| crystal | system | method | remark | result |
|---|---|---|---|---|
| amorphous InGaZnO4 of low density (4.75 g/cm³) | Zn atom (neighbours O at 1.89, 1.95, 2.00 and 2.01 Å; nearest metal Zn at 2.97 Å; 3.65 Å from the defect) at an O vacancy (charge +2; the missing O was bonded to 1 In, 1 Ga and 1 Zn; nearest metals Zn at 1.7 Å, In at 2.3 Å, Ga at 2.3 Å, Ga at 3.3 Å and Zn at 3.5 Å) | LAK ΔSCF on r2SCAN geometries | not checked against measurements; a learned potential made the glass; without the cell's charged background, about 0.2 eV higher per unit of positive charge | Zn 2p core-level shift (CLS) from the mean Zn binding energy in the pristine film -0.06 eV |
| non-crystalline In–Ga–Zn oxide with [In]:[Ga]:[Zn] = 4:2:3 | Zn atom (neighbours O at 1.97, 1.98, 2.00 and 2.16 Å; nearest metal Zn at 2.83 Å; 2.3 Å from the defect) at an O vacancy (charge +2; the missing O was bonded to 2 In and 2 Zn; nearest metals Zn at 2.3 Å, In at 2.5 Å, Zn at 2.6 Å, In at 3.1 Å and In at 3.3 Å) | LAK ΔSCF on r2SCAN geometries | not checked against measurements; a learned potential made the glass; without the cell's charged background, about 0.2 eV higher per unit of positive charge | Zn 2p core-level shift (CLS) from the mean Zn binding energy in the pristine film 0.32 eV |
| amorphous indium zinc oxide with an atomic In:Zn ratio of 1:1 | Zn atom (neighbours O at 1.94, 1.97 and 2.11 Å; H at 1.77 and 1.79 Å; nearest metal In at 2.87 Å; 1.77 Å from the defect) at an O vacancy holding two H (charge 0; as two H on metals; the missing O was bonded to 3 In and 1 Zn; nearest metals Zn at 1.9 Å, In at 2.1 Å, In at 2.2 Å, In at 2.7 Å and Zn at 3.2 Å) | HSE06 ΔSCF on r2SCAN geometries | not checked against measurements; a learned potential made the glass | Zn 2p core-level shift (CLS) from the mean Zn binding energy in the pristine film 0.01 eV |
| non-crystalline In–Ga–Zn oxide with [In]:[Ga]:[Zn] = 2:1:1 | nearest metal to an H on metal at interstitial H (charge -1) | r2SCAN ΔSCF | not checked against measurements; a learned potential made the glass; without the cell's charged background, about 0.2 eV higher per unit of positive charge; some sites include a lasting rearrangement of the glass; most sites probably have a lower form | highest Zn 2p core-level shift among 10 Zn sites, relative to the mean Zn 2p binding energy of the defect-free film 0.26 eV |
| non-crystalline In–Ga–Zn oxide with [In]:[Ga]:[Zn] = 1:1:4 | random atom, in the absence of defects | HSE06 ΔSCF on r2SCAN geometries | not checked against measurements; a learned potential made the glass | ΔBE(Zn 2p) relative to the Zn mean in the defect-free film (min of 8 sites) -0.20 eV; highest Zn 2p core-level shift among 8 sites, relative to the mean Zn 2p binding energy of the defect-free film 0.42 eV; 1σ spread of the Zn 2p core-level binding-energy shift over 8 sites 0.20 eV |